Computed values

1. CuFe5Se8 [F-43m]: PET-OMat-S (machine-learned potential) bulk modulus B0 62 GPa
2. LaYBi2 [P4/mmm]: PET-OMat-S (machine-learned potential) bulk modulus B0 48 GPa
3. KNa2Bi [Pmmn]: PET-MAD-S 1.6 (machine-learned potential) bulk modulus B0 13 GPa
4. Sr2NiPt3Si4 [P-4m2]: PET-OMat-S (machine-learned potential) bulk modulus B0 111 GPa
5. Ru4CoPt3Al8 [I4/mmm]: PET-OMat-S (machine-learned potential) bulk modulus B0 191 GPa
6. Co2C [Pbcn], on the lattice of Co2N: r2SCAN bulk modulus B0 293 GPa
7. ZnAl2SnN4 [Pm]: PBEsol bulk modulus B0 171 GPa
8. NiPtPd4Au2 [I4/mmm]: EAM (force field) bulk modulus B0 181 GPa
9. WMo2Ge2Si4 [C2/m]: PET-MAD-S 1.6 (machine-learned potential) bulk modulus B0 186 GPa
10. TaHg3 [P-6m2], at the lattice parameters of TaAu3: r2SCAN bulk modulus B0 222 GPa
11. VPd2Au [R-3m]: r2SCAN bulk modulus B0 177 GPa
12. Ba2LiAg3Al4 [P-4m2]: PET-OMat-S (machine-learned potential) bulk modulus B0 44 GPa
13. TiCr5Al2 [P-4m2]: PET-OMat-S (machine-learned potential) bulk modulus B0 135 GPa
14. ZrPd5Ag2 [I4/mmm]: MACE-MPA-0 (machine-learned potential) bulk modulus B0 128 GPa
15. CaGdPTe [R3m]: SevenNet-0 (machine-learned potential) bulk modulus B0 53 GPa
16. dicesium cerium hexachloride [Fm-3m]: PBEsol bulk modulus B0 10 GPa
17. Rb2Cu2STe [Amm2]: PET-MAD-S 1.6 (machine-learned potential) bulk modulus B0 16 GPa
18. Y4AlSb5 [I4/m]: MACE-MPA-0 (machine-learned potential) bulk modulus B0 49 GPa
19. Nb2Pt [P4/nmm]: SevenNet-l3i5 (machine-learned potential) bulk modulus B0 182 GPa
20. Pb4SSe3 [Cmmm]: PET-OMat-S (machine-learned potential) bulk modulus B0 46 GPa
21. greenockite (cadmium(II) sulfide): PBEsol bulk modulus B0 62 GPa [measured: bulk modulus = 62.6 GPa (wurtzite)]
22. Zr3Co2Cu [Cmmm]: EAM (force field) bulk modulus B0 127 GPa
23. IrCuNi2Al4 [R-3m]: PET-OMat-S (machine-learned potential) bulk modulus B0 161 GPa
24. C9H11NS3 [P1]: rVV10 bulk modulus B0 12 GPa
25. RbY2TlSe4 [P-6m2]: PBEsol bulk modulus B0 42 GPa
26. MnPt2Al4 [R-3m]: SevenNet-0 (machine-learned potential) bulk modulus B0 138 GPa
27. V2Co [I4/mcm]: r2SCAN bulk modulus B0 222 GPa
28. Hg2CdSTe2 [I-4m2]: optPBE-vdW bulk modulus B0 38 GPa
29. MgCdS2 [P4/mmm], at the lattice parameters of MgCdSe2: MACE-MPA-0 (machine-learned potential) bulk modulus B0 36 GPa
30. Ru2PtNiAl4 [P4mm]: PBEsol bulk modulus B0 201 GPa
31. Mg4AuCu2Ga [R-3m]: r2SCAN bulk modulus B0 75 GPa
32. Sr2NiH4 [I4/mmm]: SevenNet-l3i5+D3(BJ) (machine-learned potential) bulk modulus B0 33 GPa